Crystal, Symmetry, Theory, Remark, Magnetization M [Bohr magnetons per atom]
AlSbO₃, #160, DFT-LDA, -, 0.00
VSi₁₅(CN₂)₈N₁₆, #1, r2SCAN meta-GGA, the magnetic order is undecided, 0.02
sanmartinite (ZnWO₄), -, r²SCAN+rVV10, -, 0.00
ordered YTe₀.₅Se₀.₅, #160, r²SCAN+rVV10, -, 0.00
Sc₅Zr₃N₈, #166, r²SCAN+rVV10, -, 0.00
MoSb₂O₆, #2, r2SCAN meta-GGA, -, 0.00
Mg₂SnGeN₄, #7, r²SCAN+rVV10, -, 0.00
TlP, F-43m, r2SCAN meta-GGA, -, 0.00
Ti₂TaMo₂, #139, r2SCAN meta-GGA, the magnetic order is undecided, 0.16
Na2Al2Si3O10·3H2O, Cc, r2SCAN meta-GGA, -, 0.00
Bi₁₃O₂₀, #197, r²SCAN+rVV10, the magnetic order is undecided, 0.03
MgAl₂Se₄, #166, HSE06+D3, -, 0.00
Co2Ir, Cm, r2SCAN meta-GGA, -, 1.44
CaNi5Si3, Pnma, DFT (PBEsol), -, 0.00
SrPH, #62, HSE06 hybrid DFT, -, 0.00
BaAgP, #194, r2SCAN meta-GGA, -, 0.00